SiH₂Cl adsorbed on Ni-terminated δ-Ni₂Si(100) (axes b < a < c) by rev-vdW-DF2 → net Bader charge on the adsorbate 0.07 e, work function change on adsorption (one adsorbate per 1.05 nm²) 0.13 eV, highest harmonic wavenumber of the adsorbate 1521 cm-1
AlMe2Cl adsorbed on bare GaAs(110), coverage 0.74 per nm², intact by r2SCAN+rVV10 → net Bader charge on the adsorbate 0.04 e, vacuum level shift on adsorption 0.01 eV